crystal	space group	functional	real part of the dielectric function at 633 nm	imaginary part of the dielectric function at 633 nm
tetragonal Cu3VZn2	P4/mmm	r2SCAN	-7.4	17
HfNb15	Pm-3m	r2SCAN	-3.5	15
tetragonal Pt2Zn	I4/mmm	r2SCAN	-8.4	17
rhombohedral Ag3Mg4Zn	R-3m	r2SCAN	-31	23
monoclinic CuGa5Pd6	P2/m	r2SCAN	-6.6	6.1
BaAuGe	P213	r2SCAN	5.5	13
cubic Co4CuS8	F-43m	r2SCAN	7.3	10
hexagonal Au2Ni3Sr	P6/mmm	r2SCAN	-4.8	18